{"compound": "clean (100) surface of TiN", "system": "thiophene adsorbed, A = 1.16 nm² per cell", "method": "rev-vdW-DF2//r2SCAN+rVV10", "remark": "not checked against measurements", "E_ads of the molecule (negative = bound) [eV]": -0.91}
{"compound": "hydroxylated rutile SnO2(110), with 4.7 terminal OH and 4.7 bridging OH per nm²", "system": "butanethiol adsorbed, A = 1.29 nm² per cell", "method": "optB88-vdW//r2SCAN+rVV10", "remark": "not checked against measurements; sensitive to the slab's thickness", "E_ads of the molecule (negative = bound) [eV]": -0.80}